Within DFT (PBE), SnSi2Ge3 (Imm2) (+2.4% biaxial strain in the (001) plane) is found to have a softest optical mode frequency at q = 0 (negative if unstable) of 67.70 cm⁻¹.

Na2ZnPbO4 (C2221) was studied in DFT (PBEsol), where its heat of formation equals -1.3 eV per atom.

Within DFT (PBEsol), Mn3Fe9Co4 (Pmmm) (+1.5% uniaxial strain along [001]) is found to have a magnetization M of 2.1 μB/atom.

Within hybrid DFT (HSE06), an ultrathin sheet of CrCl3 is found to have a conduction band minimum below the vacuum level of 4.3 eV.

Within WC, KSnO3 (P4mm) (strained +5.4% in shear between [100] and [001]) is found to have an average DOS within approximately ±0.2 eV of the Fermi level of 0.971 states/eV per atom.

GaAl3P3As (Cm) ((001) plane strained biaxially by +2%, remaining dimensions unchanged) was studied in GFN1-xTB (tight binding), where its ΔE vs. the undeformed cell equals 7.996 meV/atom and its direction-averaged in-plane stress σip (positive for tension) equals 2.823 GPa.

Within DFT (PBE), Ag3In (P-6m2) is found to have a bulk elastic modulus of 72 GPa.

Within DFT (PBE), Sn3Ge5 (P3m1) (+1% uniaxial strain along [1-100]) is found to have an average transverse strain of -0.220 %.

Within PET-OMat-S (machine-learned potential), ZrSe2 (P21/c) (remark: without LO-TO splitting) is found to have a highest optical phonon frequency at Γ of 236 cm⁻¹.

HfGeO4 (P-4m2) was studied in DFT (PBEsol), where its electron effective mass equals 0.24 m_e.

FeSi-type RuSi (biaxial ε∥ = -1.5%, (001) plane) was studied in MACE-MPA-0 (machine-learned potential), where its mean atomic volume equals 13 Å³ per atom.

Within DFT (PBEsol), KYHg2Cl8 (Cm) is found to have a density of 3.375 g/cm³, an avg. NN distance rNN of 2.534 Å, a lattice constant a of 22.83 Å, a b-axis length of 5.038 Å, a c-axis length of 7.025 Å and a cell angle beta (conventional cell) of 98.24 degrees.

Within PBE+D4, CdZn3Te4 (P3m1) (+0.5% [0001] uniaxial strain) is found to have a ΔE vs. the undeformed cell of 0.179 meV/atom and a uniaxial stress σ (positive in tension) of 0.390 GPa.

Fe2Pt3Co3 (P-4m2) was studied in PET-OMat-S (machine-learned potential) (remark: without LO-TO splitting), where its highest optical phonon frequency at Γ equals 237 cm⁻¹.

Li2BiNbO6 (R-3) (+1% biaxial strain in the (0001) plane) was studied in PW91, where its mean atomic volume equals 12 Å³ per atom.

Within DFT (PBE), Hf2GeSiO8 (I-4m2) is found to have a mh* (harmonic average over directions) of 2.774 m_e.

VNbO4 (Cmmm) (-4.5% uniaxial strain along [100]) was studied in BLYP, where its magnetization M equals 0.3 μB/atom.

Ti3VO8 (P-4m2) (+1.5% [001] uniaxial strain) was studied in DFT-LDA, where its calculated band gap Eg equals 0.0 eV.

Within DFT (PBE), W4GeSi7 (Pm) (biaxial ε∥ = -0.8%, (001) plane) is found to have a distance from Ge to its farthest first-shell neighbor of 2.686 Å and an out-of-plane strain normal to (001) of 0.304 %.

Within MACE-MPA-0 (machine-learned potential), Zr3NbTi4Si8 (Pmm2) (+0.8% biaxial strain in the (001) plane) is found to have a ΔE vs. the undeformed cell of 1.768 meV/atom and a direction-averaged in-plane stress σip (positive for tension) of 2.151 GPa.

Cd4Zn3S7 (Imm2) was studied in PET-OMAD-S+D3(BJ) (machine-learned potential), where its heat of formation equals -0.7 eV per atom.

CuZr (Cm) was studied in DFT (PBEsol), where its shortest Zr–neighbor distance in the first coordination shell equals 2.674 Å and its distance from Zr to its farthest first-shell neighbor equals 3.271 Å.

SnGe3Se4 (Pm) was studied in DFT (PBEsol), where its mean distance between the selenium site and the 6 closest atoms equals 2.856 Å.

LuIn2GaO6 (P-6m2) was studied in DFT (PBEsol), where its calculated band gap Eg equals 1.3 eV.